Computed values

interstitial H near the interface of amorphous HfO2 on amorphous In2O3, 3.2 Å into the amorphous In2O3 from interface 1, bonded to 1 O at charge +1, bonded to 1 In at charge -1 / HISS (remark: one site in one model; a metastable level in HSE06; includes a wider rearrangement of the stack; not converged with the cell's size; the same calculation in HSE06 missed its lab check) / transition level above valence band of amorphous In2O3 (0/-1): 0.79 eV